Simulation summary

amorphous SiO2 of low density, one H2O molecule, at one cell's bottleneck, centred 3.02 Å from the nearest atom of the undisturbed glass, closest contact H to O 2.19 Å, at the transition state | r²SCAN+rVV10 (remark: the glass is a bond-switching model; what the saddle joins is unconfirmed; a lower path may be missing; the top is approximate, as no saddle converged) | total Bader charge of the molecule -0.02 e | maximum bond length in the molecule 0.967 angstrom | max. glass-atom displacement 0.05 angstrom | energy cost of deforming the glass 0.01 eV